Calculated properties

Compound, Symmetry, Theory, Result
Ti₃NbO₇N, "Cm, no. 8", r²SCAN, density 4.24 g/cc; decomposition energy (negative if stable) 37 meV/atom; cohesive energy Ec 6.72 eV per atom
CrGeAsO6, P42nm, r²SCAN+U, compression modulus 244 GPa